First-principles data

crystal	system	theory	remark	energy of removal at the most favourable site found, using surface ligands where any are needed [eV]
α-quartz SiO2(0001) with 9.7 F per nm², after adsorbing 4.2 HF per nm²	removal of one surface atom as H2O(g), 1.44 nm² cell	r2SCAN+rVV10	not checked against measurements; a rebuilt layer, which a real surface needn't reach; an upper bound	0.73
initially clean Si(100)-p(2×2) with buckled dimers after adsorption of 10.2 I atoms per nm²	removal of one surface atom as SiI4(g), 1.18 nm² slab cell	HSE06//r2SCAN+rVV10	not checked against measurements; a rebuilt layer, which a real surface needn't reach; an upper bound	0.36
NbN(100), starting from the clean surface, with 5.2 N per nm² each exchanged for 3 Cl	removal of one surface atom as NbCl5(g), 0.78 nm² slab cell	rev-vdW-DF2//r2SCAN+rVV10	not checked against measurements; a rebuilt layer, which a real surface needn't reach; an upper bound; r2SCAN+rVV10's magnetism here may be an artefact; the slab may be too thin	4.11
initially bare Ir(100), after adsorbing 6.8 Br per nm²	removal of one surface atom as IrBr3(g), 1.18 nm² cell	rev-vdW-DF2//r2SCAN+rVV10	not checked against measurements; an upper bound	7.85
GaN(0001) after 1.0 HCl per nm² adsorb on a surface having three Ga–NH<sub>2</sub> and one Ga–NH<sub>3</sub> per four top-layer Ga atoms	removal of one surface atom as NH3(g), 1.05 nm² slab cell	rev-vdW-DF2//r2SCAN+rVV10	not checked against measurements; a rebuilt layer, which a real surface needn't reach; an upper bound; the polar slab has an unscreened field	1.02
initially unpassivated 4H-SiC(11-20) with 18.6 nm⁻² adsorbed Cl	removal of one surface atom as CCl4(g), 1.07 nm² slab cell	rev-vdW-DF2//r2SCAN+rVV10	not checked against measurements; a rebuilt layer, which a real surface needn't reach; an upper bound	4.89
initially bare monoclinic WO3(001), after replacing 5.5 O per nm² by 2 Cl each	removal of one surface atom as WO2Cl2(g), 1.08 nm² cell	rev-vdW-DF2//r2SCAN+rVV10	not checked against measurements; a rebuilt layer, which a real surface needn't reach; an upper bound	2.38
initially clean Ru(10-10) after adsorption of 1.1 S atoms per nm²	removal of one surface atom as Ru(g), 0.92 nm² slab cell	rev-vdW-DF2//r2SCAN+rVV10	not checked against measurements; an upper bound; its electronic state is in doubt; r2SCAN+rVV10's magnetism here may be an artefact	8.27
AlN(0001) after 4.0 HCl per nm² adsorb on a surface having three Al–NH<sub>2</sub> and one Al–NH<sub>3</sub> per four top-layer Al atoms	removal of one surface atom as NH3(g), 1.00 nm² slab cell	RPBE//r2SCAN+rVV10	not checked against measurements; an upper bound; the polar slab has an unscreened field	0.12
Cl-substituted SrO-terminated tetragonal SrTiO<sub>3</sub>(001), initially bare, with 5.0 O per nm² each swapped for 2 Cl	removal of one surface atom as TiCl4(g), 1.21 nm² slab cell	RPBE//r2SCAN+rVV10	not checked against measurements; a rebuilt layer, which a real surface needn't reach; an upper bound	4.32
initially clean Cu(100) after adsorption of 15.8 S atoms per nm²	removal of one surface atom as Cu(g), 1.01 nm² slab cell	RPBE//r2SCAN+rVV10	not checked against measurements; a rebuilt layer, which a real surface needn't reach; an upper bound	3.08
clean In<sub>0.5</sub>Ga<sub>0.5</sub>As(110) surface after uptake of 11.0 Cl atoms/nm²	removal of one surface atom as GaCl3(g), 1.46 nm² slab cell	r2SCAN+rVV10	not checked against measurements; a rebuilt layer, which a real surface needn't reach; an upper bound; the alloy is an ordered stand-in	1.42
initially bare a-Al<sub>2</sub>O<sub>3</sub> after replacement of 5.4 O/nm² with Br (2 Br per O replaced)	removal of one surface atom as AlBr3(g), 1.11 nm² slab cell	rev-vdW-DF2//r2SCAN+rVV10	not checked against measurements; a rebuilt layer, which a real surface needn't reach; an upper bound; one patch of a glass that a learned potential made; the slab may be too thin	1.11
initially clean Ag(100) after adsorption of 6.0 O atoms per nm²	removal of one surface atom as AgO(g), 1.33 nm² slab cell	r2SCAN+rVV10	not checked against measurements; an upper bound	4.60
initially bare Rh(111), after adsorbing 8.0 I per nm²	removal of one surface atom as RhI(g), 0.75 nm² cell	RPBE//r2SCAN+rVV10	not checked against measurements; an upper bound; r2SCAN+rVV10's magnetism here may be an artefact	3.07
W(110)-(2×1)-O (0.5 ML, threefold hollow sites) after adsorption of 21.2 F atoms/nm²	removal of one surface atom as WOF4(g), 1.13 nm² slab cell	r2SCAN+rVV10	not checked against measurements; a rebuilt layer, which a real surface needn't reach; an upper bound	0.60
Ge(110), with one H on each top Ge atom, after replacing 2.2 H per nm² by Cl	removal of one surface atom as GeCl(g), 1.36 nm² cell	rev-vdW-DF2//r2SCAN+rVV10	not checked against measurements; an upper bound	3.81
clean C(100)-(2×1) surface of diamond, with symmetric dimers, after uptake of 19.8 Cl atoms/nm²	removal of one surface atom as CCl2(g), 1.01 nm² slab cell	r2SCAN+rVV10	not checked against measurements; a rebuilt layer, which a real surface needn't reach; an upper bound; r2SCAN+rVV10's magnetism here may be an artefact	4.58
initially clean Mo(100) after adsorption of 15.2 H atoms per nm²	removal of one surface atom as Mo(g), 0.79 nm² slab cell	r2SCAN+rVV10	not checked against measurements; an upper bound; r2SCAN+rVV10's magnetism here may be an artefact	6.60
β-Si<sub>3</sub>N<sub>4</sub>(0001) with 6.0 × 10¹⁴ F/cm² and 6.0 × 10¹⁴ NH/cm², after taking up 5.3 × 10¹⁴ HF/cm²	removal of one surface atom as SiF4(g), 1.50 nm² slab cell	rev-vdW-DF2//r2SCAN+rVV10	not checked against measurements; a rebuilt layer, which a real surface needn't reach; an upper bound	1.50
initially bare cubic TaN(100), after replacing 2.6 N per nm² by 2 O each	removal of one surface atom as Ta(g), 0.77 nm² slab cell	rev-vdW-DF2//r2SCAN+rVV10	not checked against measurements; a rebuilt layer, which a real surface needn't reach; an upper bound; r2SCAN+rVV10's magnetism here may be an artefact; the starting surface has a lower form	9.42
initially clean Al(100) after adsorption of 6.3 I atoms per nm²	removal of one surface atom as AlI3(g), 1.27 nm² slab cell	RPBE//r2SCAN+rVV10	not checked against measurements; a rebuilt layer, which a real surface needn't reach; an upper bound	0.99
a-Si<sub>2</sub>N<sub>2</sub>O bearing 1.7 NH<sub>2</sub>, 3.4 OH and 3.4 NH nm⁻², after adsorption of 5.1 HF nm⁻²	removal of one surface atom as H2O(g), 1.18 nm² slab cell	RPBE//r2SCAN+rVV10	not checked against measurements; a rebuilt layer, which a real surface needn't reach; an upper bound; one patch of a glass that a learned potential made; the starting surface has a lower form	0.79
initially bare a-HfO<sub>2</sub> with 5.0 HBr adsorbed per nm²	removal of one surface atom as H2O(g), 1.20 nm² slab cell	r2SCAN+rVV10	not checked against measurements; a rebuilt layer, which a real surface needn't reach; an upper bound; one patch of a glass that a learned potential made	1.56